{"compound": "wurtzite ZnS", "space_group": "P63mc", "method": "PBE0@PBE", "calculated lowest direct bandgap [eV]": 4.210, "lab value": "band gap 3.91 eV (2H, 2 K, gap at Gamma)"}
{"compound": "rhombohedral PtNi₃Si₄", "space_group": "R3, No. 146", "system": "uniaxially strained by +1.6% along [0001]", "method": "LDA", "V/N [Å3/atom]": 11.9}
{"compound": "trigonal Ga₂S₂Se", "space_group": "P3̄m1, No. 164", "system": "at p = 1 GPa", "method": "PBE+D3(BJ)", "V/N [Å3/atom]": 22.1}
{"compound": "ZrTi4Nb3N8", "space_group": "R3m", "system": "+1% uniaxial strain along [0001]", "method": "r2SCAN", "average DOS within approximately ±0.4 eV of the Fermi level [states/eV per atom]": 0.404, "energy relative to the unstrained structure [meV/atom]": 1.168, "uniaxial stress (tension positive) [GPa]": 3.406}
{"compound": "ordered VS₁.₅Se₀.₅", "system": "freestanding sheet, isotropic in-plane strain of +2%", "method": "r2SCAN", "average distance from each atom to its closest neighbor [angstrom]": 2.399, "height difference Δz between the highest and lowest atoms [angstrom]": 3.094, "distance from vanadium to the closest atom in its first coordination shell [angstrom]": 2.372, "maximum first-shell bond length around vanadium [angstrom]": 2.520}
{"compound": "orthorhombic Nb₄Zn₃Ga₆Si₃", "space_group": "Pmm2, No. 25", "method": "PET-OMat-S (machine-learned potential)", "arithmetic mean of the Voigt and Reuss shear moduli [GPa]": 71.98, "Young's modulus E in the Hill approximation [GPa]": 180.9}
{"compound": "ScGaMgO4", "space_group": "R3m", "method": "LDA", "V/N [Å3/atom]": 11.0}
{"compound": "tetragonal ordered Sn₀.₅Ge₀.₅O₂", "space_group": "I4₁/a, No. 88", "method": "GLLB-SC", "calculated lowest direct bandgap [eV]": 3.257}
{"compound": "cubic ordered Al₀.₂₅Ga₀.₇₅P", "space_group": "P4̄3m, No. 215", "method": "GFN1-xTB (tight binding)", "remark": "without LO-TO splitting", "highest-frequency Γ mode without LO–TO splitting [cm⁻¹]": 362}
{"compound": "tetragonal Mn₅Cu₃", "space_group": "I4/mmm, No. 139", "method": "MACE-MPA-0 (machine-learned potential)", "remark": "not the ground state; without LO-TO splitting", "highest-frequency Γ mode without LO–TO splitting [cm⁻¹]": 244}
{"compound": "rhombohedral InScO₃", "space_group": "R3c, No. 161", "method": "MACE-MPA-0 (machine-learned potential)", "remark": "without LO-TO splitting", "highest-frequency Γ mode without LO–TO splitting [cm⁻¹]": 606}
{"compound": "tetragonal hafnium germanate", "space_group": "I4₁/a, No. 88", "system": "(001)-plane biaxial strain: -1.5%", "method": "PBEsol", "mean in-plane stress σ_∥ (positive = tensile) [GPa]": -7.795}